DFT results

compound	symmetry	system	functional	remark	result
Al₃As₂Sb	Imm2	-	PET-OMat-S (machine-learned potential)	-	bulk modulus K 60 GPa
antiperovskite Cr3GaN	Pm-3m	-	MACE-MPA-0 (machine-learned potential)	-	bulk modulus K 211 GPa
RhCoAs	Pnma	+3.6% uniaxial strain along [010], other dimensions held	GGA-PBEsol	doubtful: it includes the strain energy of another functional's geometry	strain-induced change in total energy 31.10 meV per atom
Pd₅InAs	P4/mmm	biaxially strained by +1.5% in the (001) plane	PET-MAD-S 1.6 (machine-learned potential)	-	strain-induced change in total energy 4.305 meV per atom; direction-averaged in-plane stress σip (positive for tension) 2.734 GPa